{"formula": "diamond (carbon)", "case": "+2% equibiaxial strain in (110)", "xc": "PBEsol+D3(BJ)", "remark": "without LO-TO splitting", "ω_max(Γ) [cm^-1]": 1302, "experimental value": "unstrained C (diamond, Fd-3m): highest zone-centre phonon = 1332 cm⁻¹ (single crystal, Raman)"}